PBE predicts that boron carbide (B13C2) (+1.5% biaxial strain parallel to (10-10)) has a DOS near EF (about ±0.4 eV) of 0.216 states/eV per atom, an elastic strain energy of 4.943 meV/atom and a mean in-plane stress σ∥ (positive = tensile) of 7.561 GPa. r2SCAN gives orthorhombic copper [Cmcm, #63] (remark: doubtful: it includes the strain energy of another functional's geometry) an energy per atom referenced to the I4/mmm structure of 113.9 meV/atom. r2SCAN predicts that orthorhombic SnSi2O6 [C222, #21] (at p = 2.5 GPa) has a directionally averaged hole effective mass (harmonic mean) of 1.824 m_0. PBE+D3(BJ) gives orthorhombic Ti2Cl3I3 [Amm2, #38] (-0.5% strain applied along the [100] axis) a lattice parameter a of 5.888 Å, a lattice parameter b of 11.61 Å, a c-axis length of 6.886 Å, a ρ_calc of 4.111 g/cm^3, a ⟨dNN⟩ of 2.547 Å and a shortest bond length from Ti to its first coordination sphere of 2.420 Å. r²SCAN+D3(BJ) gives SrGeAs2 [P3m1] a DOS near EF (about ±0.2 eV) of 0.472 states/eV per atom and a Fermi velocity averaged over the Fermi surface of 1.916 10⁵ m/s. PBE gives a sheet of Ge3S5Te (on the lattice of Hf3S5Te) a DOS near EF (about ±0.2 eV) of 0.237 states/eV per atom. LDA predicts that tetragonal SnPbSr6O2 [P4/mmm, #123] (-1% strain applied along the [100] axis) has a c-axis length of 10.11 Å, a ρ_calc of 5.749 g/cm^3, a ⟨dNN⟩ of 2.720 Å, a shortest bond length from O to its first coordination sphere of 2.498 Å, a maximum first-shell O–neighbour separation r_max of 2.531 Å and a mean transverse normal strain of 0.205 %. MACE-MPA-0 (machine-learned potential) gives rhombohedral Hf2BO [R-3m, #166] a bulk modulus K of 160 GPa. PET-OMat-S+D3(BJ) (machine-learned potential) gives Cu2WS2Se2 [Fmm2] an atomic volume of 21.4 Å³ per atom. PBEsol predicts that trigonal PbSiGe2 [P3m1, #156] (shear strain of +1.2% between the [11-20] and [1-100] directions) has a DOS at the Fermi level of 0.146 states/eV per atom, an elastic strain energy of 0.328 meV/atom and a shear stress of 0.348 GPa. PBEsol predicts that monoclinic Ni2CoFe5B8 [Pm, #6] (+1% strain applied along the [100] axis) has a lattice parameter a of 5.289 Å, a lattice parameter b of 2.970 Å, a c-axis length of 7.851 Å, a ρ_calc of 7.298 g/cm^3, a ⟨dNN⟩ of 1.947 Å and a shortest bond length from Co to its first coordination sphere of 2.089 Å. PBE gives hexagonal CdNi4Ge [P-6m2, #187] a DOS near EF (about ±0.2 eV) of 0.658 states/eV per atom.